Computed values

Crystal & Symmetry & Case & Method & Remark & Result \\
\hline
reaction MoF$_{2}$Cl$_{4}$(g) + e⁻ → MoF$_{2}$Cl$_{3}$⁺(g) + Cl(g) + 2e⁻ & - & - & PBE0-D3(BJ)//ωB97X-D3(BJ) & not checked against measurements & thermodynamic threshold energy at 0 K 10.83 eV \\
In on Mo's site in free-standing monolayer 2H-MoSe2 & - & - & r2SCAN+rVV10 & such values missed their lab check & (+/0) defect level above the top of the valence band -0.11 eV; (+/0) defect level below the bottom of the conduction band 1.68 eV; vacuum-aligned ε(+1/0) -5.69 eV; (0/-) defect level above the top of the valence band 1.02 eV; (0/-) defect level below the bottom of the conduction band 0.55 eV; vacuum-aligned ε(0/-1) -4.56 eV \\
gas-phase reaction [BH2(NH2)]2 → 2 BH2(NH2) & - & - & r2SCAN-D4//PBE0-D3(BJ) & not checked against measurements & ΔH$_{diss}$(298 K) 68.8 kJ mol⁻¹ \\
m-ZrO$_{2}$ (space group P21/c) with substitutional Gd at 6.25% and Ce at 3.12% of cation sites plus charge-compensating vacancies at 1.56% of O sites & - & stress-free, one quasi-random Zr29Gd2CeO63 cell & r2SCAN+rVV10 & - & effective coordination number of oxygen 3.4; mean bond length around O 2.151 Å \\
pristine Mo(110) & - & reaction MoOCl4 → MoCl4* + O* at a full inhibitor layer of 3-hexyne (bound by hexyne → C6H9* + ½ H2; 3.3 per nm²), 1.54 nm² cell & r2SCAN+rVV10 & not checked against measurements; from a constrained structure, not a true saddle & transition-state energy relative to the separated reactants -2.34 eV; ΔE‡ shift of the TS level by the inhibitor (inhibited − uninhibited, best site on each) 3.94 eV \\
silicon dangling bond back-bonded to three oxygen atoms near the interface of SiO$_{2}$ with Si$_{0.75}$Ge$_{0.25}$(001) coherently strained to Si & - & 3.6 Å into the amorphous SiO2 from interface 2, total charge 0, reaction: Si-H + HCl → Si-Cl + H2 & RPBE & one path at one site in one model; not checked against measurements & initial-state energy E$_{IS}$ referenced to the isolated neutral passivated dangling bond and HCl(g) 0.48 eV; energy of the transition state with respect to a lone neutral passivated site and a free HCl molecule 1.94 eV; ΔE of the final state (reference: passivated site alone at q = 0 and free HCl) 0.08 eV; reaction energy at infinite separation of reactants and products -0.56 eV \\
gaseous PH(NHMe)2 & - & name: bis(methylamino)phosphine & ωB97X-D3(BJ) & - & vibrational zero-point energy 3.276 eV \\
initially clean diamond(100)-(2×1) with symmetric dimers after adsorption of 15.8 O atoms per nm² & - & removal of one surface atom as CO2(g), 1.01 nm² cell & rev-vdW-DF2//r2SCAN+rVV10 & not checked against measurements; a rebuilt layer, which a real surface needn't reach; an upper bound; r2SCAN+rVV10's magnetism here may be an artefact & E$_{rem}$, lowest value among the sites found, any ligands sourced from the surface 3.31 eV \\
α-Al2O3 & R-3c & Ge on Al's site next to interstitial H, in its lowest form at each charge & DD-r2SCAN & not checked against measurements & relaxation volume ΔV$_{rel}$ of the -1 charge state, Fermi energy at the valence band edge 12.1 Å^3; relaxation volume at charge -1, Fermi level at the bottom of the conduction band 4.0 Å^3 \\
amorphous In-Zn oxide (In:Zn = 5:1) & - & O atom (bonded to 4 In; 3.49 Å from the defect) at interstitial H (charge -1; as a hydroxyl; nearest metals In at 2.6 Å, In at 2.7 Å, In at 2.8 Å, In at 2.9 Å and In at 2.9 Å) & LAK on r2SCAN geometries & such values missed their lab check; a learned potential made the glass; it may ionize in a larger cell; metals trap two of the electrons, and in HSE06 such forms are almost never as stable as charge +1; includes a lasting rearrangement of the glass & ¹⁷O quadrupolar coupling constant C_Q 0.94 MHz \\
O_i in a-In$_{2}$O$_{3}$ & - & at a site where it rests at charge 0 as a peroxide ion, with O bonded to In at 2.18 Å, In at 2.49 Å, In at 2.54 Å, and O bonded to In at 2.11 Å, In at 2.36 Å, In at 2.45 Å & hybrid DFT (HSE06) & a learned potential made the glass; not checked against measurements, and a related check on crystals missed; the RPA puts such levels lower in energy; one site in one model & (0/2-) defect level below the bottom of the conduction band 0.96 eV \\
amorphous SiO$_{2}$ surface at a coverage of 4.1 Si-CH$_{3}$ groups per nm² & - & Cl atom (bonded to C of the surface) of reacted Cl2 (split into CH3Cl (with CH3 from the slab, with no bond to the surface) and Cl (on Si)), coverage 0.69 per nm² & r2SCAN ΔSCF on r2SCAN+rVV10 geometries & not checked against measurements; one small patch, and a learned potential made the glass; other products may be lower & Cl 2p3/2 core-level shift with respect to Cl bound to another Cl in gaseous Cl$_{2}$ -2.89 eV; Cl 2p3/2 initial-state shift vs Cl bound to Cl in gaseous Cl$_{2}$ -1.93 eV; final-state relaxation contribution to the Cl 2p3/2 chemical shift referenced to Cl bonded to Cl in the free Cl$_{2}$ molecule -0.96 eV \\
reaction AlCl3(g) + SiHCl3(g) → Al(SiCl3)Cl2(g) + HCl(g) & - & - & PBE0-D3(BJ)//ωB97X-D3(BJ) & not checked against measurements & enthalpic barrier at 298 K from infinitely separated reactants along the singlet reaction path 136.2 kJ mol⁻¹ \\
rutile TiO2 with 2 Sc for Ti and 1 O vacancy in 8 formula units & - & lowest arrangement found, (001) film at -2% biaxial strain, space group Imm2, the ideal rutile cell's axes a ≤ b, single domain at 0 K and fixed strain & r2SCAN+rVV10 with PBEsol's Born charges and ε∞ & this method missed its lab check; undoped rutile TiO2 comes out much too soft & minimum eigenvalue of the total (electronic + ionic) dielectric tensor 22.4; median eigenvalue of the static permittivity tensor ε$_{s}$ 41.9; largest eigenvalue of the static dielectric tensor 46.9 \\
beta-Si3N4 & P63/m & interstitial Ti, charge +1, spin 3/2, about S6 symmetry, nucleus: Si with 4 N at 1.73 to 1.74 Å, 5.75 Å from the atom with the most spin, mean of 6 alike & PBEsol on HSE06 geometries & - & atomic spin population (Voronoi partitioning) 0.001 electrons \\
atomic B adsorbed on Si-terminated PtSi(011) (axes b < a < c) & - & - & rev-vdW-DF2 & - & d$_{min}$(B–Si), adsorbate B to surface Si 1.92 Å; d$_{min}$(B–Pt), adsorbate B to surface Pt 2.26 Å \\
gas-phase dissociative ionization e⁻ + ScCl2(SMe) → ScCl(SMe) + Cl⁺ + 2 e⁻ & - & - & PBE0-D3(BJ)//ωB97X-D3(BJ) & not checked against measurements & thermodynamic threshold energy at 0 K 18.27 eV \\
Ca-doped polar orthorhombic ZrO$_{2}$ (Pca2₁) with Ca on 3.12% of cation sites and charge-compensating vacancies on 1.56% of O sites & - & clamped to the polar phase's (111) plane at -3% biaxial strain, in its own lowest orientation, one quasi-random Zr31CaO63 cell & HSE06 on r2SCAN+rVV10 geometries & not checked against measurements & computed bandgap (counting any defect levels) 5.10 eV \\
low-density amorphous InGaZnO$_{4}$ (4.75 g/cm³) & - & Ga atom (bonded to 4 O; 3.65 Å from the defect) at an O vacancy (charge 0; the missing O was bonded to 2 In, 1 Ga and 1 Zn; nearest metals Ga at 2.0 Å, Zn at 2.5 Å, In at 2.6 Å, In at 2.9 Å and Zn at 3.3 Å) & DFT (r2SCAN) & not checked against measurements; a learned potential made the glass; with the core hole its sign may differ & initial-state Ga 1s core-level binding energy shift relative to the Ga average in the defect-free film -0.05 eV; initial-state gallium 1s core-electron binding energy minus that of the same atom without the defect -0.07 eV \\
non-crystalline silicon oxycarbide containing 9 atom % C but no H (simulation cell Si$_{42}$C$_{10}$O$_{64}$) & - & reaction Si-C + H2O → Si-OH + H-C of one molecule with one Si-C bond, at one 1.89 Å bond picked as typical, with the attacked Si bonded to 3 O and 1 C, and the leaving C to 4 Si at angles of 107°, 114° and 117° to the bond & r2SCAN+rVV10 & this method missed its lab check on reaction energies; the glass is a bond-switching model & ΔE$_{r}$ with respect to the isolated gas molecule and the empty glass host (exothermic if < 0) 0.72 eV \\
MoOCl$_{4}$ on p(2×2)-O/Ru(0001), 0.25 ML O in hcp hollows & - & coverage 0.99 per nm², intact & RPA@PBEsol//r2SCAN+rVV10 & not checked against measurements; at best metastable, as a reacted form is lower in r2SCAN+rVV10 & adsorption energy (negative if bound) -3.11 eV \\
amorphous ternary oxide containing gallium and zinc in a mole ratio of 2 to 1 & - & Ga atom (bonded to 4 O; 3.81 Å from the defect) at an O vacancy (charge +2; the missing O was bonded to 3 Ga; nearest metals Ga at 2.0 Å, Ga at 2.2 Å, Ga at 2.4 Å, Zn at 3.1 Å and Ga at 3.1 Å) & DFT (r2SCAN) & such values missed their lab check; a learned potential made the glass & nuclear quadrupole coupling constant C_Q of ⁷¹Ga -10.4 MHz; asymmetry parameter η of the electric field gradient tensor 0.71 \\
In-Ga-Zn oxide (amorphous, 1:2:1 metal atomic ratio) & - & O atom (bonded to 3 Ga and 1 Zn; to 2 Ga and 1 Zn without the defect; 3.27 Å from the defect) at an O vacancy holding one H (charge -1; as H on metal; the missing O was bonded to 3 Ga; nearest metals In at 1.6 Å, Zn at 1.7 Å, In at 2.6 Å, Ga at 2.7 Å and Zn at 3.9 Å) & DFT (r2SCAN) & not checked against measurements; a learned potential made the glass; metals trap two of the electrons, and in HSE06 such forms are almost never as stable as charge +1; without the cell's charged background, about 0.2 eV higher per unit of positive charge; with the core hole its sign may differ & initial-state O 1s core-level binding energy shift relative to the O average in the defect-free film 0.19 eV; initial-state oxygen 1s core-electron binding energy minus that of the same atom without the defect 0.74 eV \\
wz-GaN:Zn,Ti with 25% Zn and 25% Ti as percentages of all cation sites & - & stress-free, one quasi-random Ga24Zn12Ti12N48 cell & hybrid DFT (HSE06) & the same calculation in r2SCAN+rVV10 missed its lab check & high-frequency relative permittivity ε$_{∞}$ perpendicular to c 5.87; electronic dielectric constant along [0001] 6.02 \\
GaN(0001) surface with 3/4 ML OH and 1/4 ML H$_{2}$O atop Ga, after substitution of Cl for 5.7 OH per nm² & - & reaction OH(surface) + HCl(g) → Cl(surface) + H2O(g), 1.05 nm² cell & r2SCAN+rVV10 & not checked against measurements; a rebuilt layer, which a real surface needn't reach; the polar slab has an unscreened field; the starting surface has a lower form & mean reaction energy between zero coverage and this coverage -0.45 eV; average ΔE of reaction over the coverage range from 2.9 per nm² to the present coverage -0.33 eV \\
gas-phase dissociative ionization e⁻ + SbMe3 → SbMe2 + CH3⁺ + 2 e⁻ & - & - & ωB97M-V//ωB97X-D3(BJ) & not checked against measurements & thermodynamic threshold energy at 0 K 12.24 eV \\
atomic nitrogen incorporated interstitially just below the (111)-oriented Al surface & - & 2.0 N atoms/nm², most stable site 2.15 to 4.3 Å deep & BEEF-vdW on rescaled rev-vdW-DF2 geometries & the same calculation in rev-vdW-DF2 missed its lab check on pure metals & ΔE$_{abs}$ for NH$_{3}$(g) → N(abs) + 3/2 H$_{2}$(g) (negative if exothermic) 0.09 eV; energy referenced to nitrogen adsorbed on the surface 0.30 eV \\
In-Ga-Zn oxide (amorphous, 10:1:1 metal atomic ratio) & - & In atom (bonded to 5 O; 3.69 Å from the defect) at an O vacancy (charge +2; the missing O was bonded to 3 In; nearest metals In at 1.9 Å, In at 2.2 Å, In at 2.6 Å, In at 3.5 Å and In at 3.7 Å) & LAK on r2SCAN geometries & such values missed their lab check, which had only other elements; a learned potential made the glass; the structure isn't a minimum in HSE06; includes a lasting rearrangement of the glass & ¹¹⁵In quadrupole coupling C_Q (eQV_zz/h) -216 MHz \\
gas-phase reaction Ti(NEt2)(OMe)3 → Ti(NHEt)(OMe)3 + C2H4 & - & - & transition-state theory on ωB97M-V//PBE0-D3(BJ) & not checked against measurements & log10 of the high-pressure-limit unimolecular rate constant k∞ in s⁻¹ at 200 °C -17.9; log10 of the high-pressure-limit unimolecular rate constant k∞ in s⁻¹ at 300 °C -12.4; log10 of the high-pressure-limit unimolecular rate constant k∞ in s⁻¹ at 400 °C -8.6 \\
CdAg$_{2}$Mg & #225 & - & TASK & not checked against measurements & resistivity–mean free path product, constant-λ approximation 9.50 ×10⁻¹⁶ Ω m² \\
gaseous VI4 & - & name: vanadium tetraiodide & ωB97M-V//ωB97X-D3(BJ) & not checked against measurements; unsure, as CCSD(T) disagrees; the double hybrid and the other functionals disagree & ionisation energy (vertical) 8.58 eV; adiabatic ionization potential 8.56 eV \\
In-Ga-Zn oxide (amorphous, 2:2:1 metal atomic ratio) & - & In atom (bonded to 5 O at 2.05 to 2.25 Å), defect-free, quenched sample 8 & HSE06 on r2SCAN geometries & such values missed their lab check, which had only other elements; a learned potential made the glass; the sign means little, as η is near 1 & ¹¹⁵In quadrupole coupling C_Q (eQV_zz/h) 228 MHz \\